clean (110) surface of molybdenum, reaction MoCl5 → MoCl5* (between the inhibitors) at a full inhibitor layer of butanethiol (bound by BuSH → C4H9S* + ½ H2; 5.9 per nm²), less one molecule per cell,, 1.54 nm² supercell, gas pressure 10 Pa; transition-state theory on r2SCAN+rVV10 (remark: not checked against measurements; from a constrained structure, not a true saddle; the adsorbed precursor is ionized, so this holds only at about one per cell; the inhibitors move aside, over an unknown barrier; the top may be a constrained point on the way into the layer; with estimated vibrations); base-10 logarithm of the Arrhenius A factor for reaction from the adsorbed precursor state in s⁻¹ at 400 °C: 12.2; common logarithm of the forward reaction rate coefficient (per second, from the adsorbed state) at 400 °C: 7.4
clean (0001) surface of ruthenium, reaction HfCp(NMe2)3 → Hf(C5H5)(NMe2)2* + NMe2* (HfCp(NMe2)3 = (cyclopentadienyl)tris(dimethylamido)hafnium) at a full inhibitor layer of pyridine (bound by pyridine → pyridine*; 2.5 per nm²), 1.57 nm² supercell, gas pressure 10 Pa; transition-state theory on r2SCAN+rVV10 (remark: not checked against measurements; the inhibitors move aside, over an unknown barrier; with estimated vibrations); base-10 logarithm of the Arrhenius A factor for reaction from the adsorbed precursor state in s⁻¹ at 250 °C: 8.4; common logarithm of the forward reaction rate coefficient (per second, from the adsorbed state) at 250 °C: -7.8